Fe₄NiMgO₈ (R3m) by DFT-PBE => a-axis length 5.977 Å, unit cell dimension c 14.54 Å, theoretical density 4.812 g cm⁻³, mean nearest-neighbour (NN) spacing 1.954 Å, minimum distance from O to its nearest neighbors 1.896 Å, distance from oxygen to the furthest atom in its first coordination sphere 2.095 Å
MnBi<sub>2</sub>S<sub>4</sub>, free-standing 2D crystal by DFT-HSE06 => calculated energy gap 1.82 eV
orthorhombic ordered Hf<sub>0.25</sub>Zr<sub>0.25</sub>Ti<sub>0.5</sub>O<sub>2</sub> (Cmm2), +1% axial strain along [100] at fixed cross-section by DFT-HSE06 => calculated direct band gap 4.008 eV
K2PtH6 (Fm-3m), +1.2% biaxial strain in the (110) plane by DFT-PBE => cell volume per atom 15.4 Å^3/atom
antiperovskite Ti<sub>3</sub>AlC by MS2 => N(E) within ~0.2 eV of E<sub>F</sub> 0.543 states/eV per atom
Nb3Co3SnGeSi2 (Pm), +2% uniaxial strain along [100] by DFT-r2SCAN (remark: doubtful: the cells may differ in a second way, such as a distortion that only some of them made, so their differences needn't come from the stated change) => b-axis length 3.598 Å, unit cell dimension c 6.885 Å, minimum distance from Co to its nearest neighbors 2.217 Å, distance from cobalt to the furthest atom in its first coordination sphere 2.628 Å, ⟨ε<sub>⊥</sub>⟩ -0.728 %
Ga2PI (P3m1) by rev-vdW-DF2 => calculated energy gap 0.43 eV
hexagonal Zn<sub>4</sub>InGaO<sub>7</sub> (P6<sub>3</sub>/mmc), +2.4% equibiaxial strain in (0001), other strain components zero by PET-OMat-S (machine-learned potential) => energy relative to the unstrained structure 13.33 meV/atom, mean in-plane stress σ<sub>∥</sub> (positive = tensile) 6.793 GPa
MgCu2-type ZrFe<sub>2</sub> by DFT-PBE => a-axis length 7.026 Å, theoretical density 7.772 g cm⁻³, mean nearest-neighbour (NN) spacing 2.627 Å; vs experimental value: a = 7.072 Å (C15 (MgCu2 type)), density 7614 kg/m³ (C15 Laves, polycrystal, X-ray density)
hexagonal Zr<sub>4</sub>ZnGeC<sub>2</sub> (P-6m2), -1.2% [11-20] uniaxial strain by DFT-PBE => N(E) within ~0.2 eV of E<sub>F</sub> 0.559 states/eV per atom, energy relative to the unstrained structure 1.422 meV/atom, uniaxial stress (+ tensile, − compressive) -2.293 GPa
tetragonal ordered K<sub>0.8</sub>Na<sub>0.2</sub>Cl (I4/m), under an applied pressure of 8 GPa by DFT-PBE => calculated energy gap 5.91 eV
orthorhombic Al<sub>3</sub>As<sub>2</sub>Sb (Imm2) by DFT-PBEsol => VRH shear modulus G 35.25 GPa, VRH Young's modulus 89.58 GPa